lithium perrhenate (space group I-4, #82)
functional: r²SCAN
formation energy: -1.92 eV/atom
expt.: LiReO4 (phase not stated): formation enthalpy -1060.4 kJ/mol, or -1.8317 eV/atom (298.15 K)

MgTl2O2 (space group R-3m, #166)
functional: r2SCAN+D3(BJ)
formation energy: -1.55 eV/atom

SrPtO3 (space group Cmcm, #63)
functional: optB88-vdW
formation energy: -1.87 eV/atom

CsK2BiF6 (space group R3)
functional: HSE
formation energy: -2.71 eV/atom

Zr2S (space group P-3m1)
functional: optB88-vdW
formation energy: -1.21 eV/atom

CsRbOsO4 (space group I-4, #82)
functional: MACE-MPA-0 (machine-learned potential)
formation energy: -1.53 eV/atom

Ca2MgBiAs (space group Cmc2_1, #36)
functional: r²SCAN
formation energy: -1.06 eV/atom

KCaI2Br (space group P1, #1)
functional: PET-OMat-S (machine-learned potential)
formation energy: -1.82 eV/atom

La4Ga2Al (space group R-3m)
functional: SevenNet-0 (machine-learned potential)
formation energy: -0.43 eV/atom

Sn4Ge7Pb (space group P3m1, #156)
functional: HSE
formation energy: 0.14 eV/atom

AlGe (space group Cmc2_1, #36)
functional: r²SCAN
formation energy: 0.07 eV/atom

YAlO2S (space group P4mm, #99)
functional: optB88-vdW
formation energy: -3.21 eV/atom

Hf4AgZn (space group P4/mmm, #123)
functional: MACE-MPA-0 (machine-learned potential)
formation energy: -0.15 eV/atom

ScZrRuAu (space group P4mm, #99)
functional: MACE-MPA-0 (machine-learned potential)
formation energy: -0.66 eV/atom

CsYRuH6 (space group F-43m, #216)
functional: revTPSS
formation energy: -0.15 eV/atom

Ag2As (space group P4/nmm, #129)
functional: PET-OMat-S (machine-learned potential)
formation energy: 0.12 eV/atom